DFT results

We ran DFT-HSE06 on monoclinic KRbMgZn2Se4 (space group Cm, no. 8) (remark: doubtful: it includes the strain energy of another functional's geometry) and found that its energy of mixing from Rb2MgZn2Se4 and K2MgZn2Se4 in the C2/m structure is 1.284 meV/atom.